Task: estimate the r2SCAN+rVV10 shifted to the HSE06 gap result for C22H16Cl2N6O4 (space group P-1).
Answer: refractive index at 589 nm for light polarized at 27° to a 1.66, index of refraction at 589 nm for light polarized 12° from the c-axis 1.99 and RI at 589 nm (vibration direction 37° from b) 2.16